DFT results

Compound; Symmetry; Method; Remark; net magnetization [μB per atom]; observed
CuTe2Cl; P21/c; DFT-PBE; -; 0.00; -
BaBeSiO4; P31c; DFT (r2SCAN); -; 0.00; -
SmFe2Co3; P6/mmm; DFT (r2SCAN); 4f moments left out; 1.60; -
MgInF3; Pm-3m; hybrid DFT (HSE06); -; 0.00; -
Cu2O(SeO3); R3m; DFT (r2SCAN); -; 0.00; Cu2O(SeO3) (P213): saturation moment per atom 0.151 μB (single crystal, 5 K, magnetometry)
Ag2FeSnS4; Pm; r²SCAN+rVV10; -; 0.00; -
SrMgZnN2; P21/c; HSEsol; -; 0.00; -
ZrH2Si2O5; C2; r²SCAN+D4; -; 0.00; -
B1 ZrC; -; DFT-PBEsol; -; 0.00; -
Cr2IrB2; Cmmm; DFT (r2SCAN); -; 0.00; -
Na2AgI4; P1; DFT (r2SCAN); -; 0.00; -
KMnPO4; R-3; r²SCAN+U; -; 0.00; -
NaHS; P3112; DFT (r2SCAN); -; 0.00; -
KBiHf2O6; Pmn21; DFT-PBE; -; 0.00; -
KHg2-type SrAl2; -; DFT (r2SCAN); -; 0.00; -
Mn8Zn5Al3; Pm-3m; DFT (r2SCAN); -; 1.76; -